Simulation summary

Formula, Symmetry, Case, Functional, Result
Y3RhAgPdGa3, No. 174, +1.5% uniaxial strain along [11-20], DFT-PBEsol, electronic density of states near the Fermi level (within about 0.2 eV) 0.768 states/eV per atom; strain energy per atom 1.073 meV/atom; σ_uniaxial (tensile > 0) 1.015 GPa
HfTa2Se4, C2/m, on the lattice of TiTa2Se4, BLYP, electronic density of states near the Fermi level (within about 0.2 eV) 0.517 states/eV per atom